First-principles data

Li3BiTe4 (I4/mmm)
functional: DFT (r2SCAN)
formation energy per atom: -0.6 eV atom⁻¹

Y4Ta2O11 (P-1)
functional: DFT-PBEsol
remark: doubtful: the cell isn't fully relaxed
formation energy per atom: -3.5 eV atom⁻¹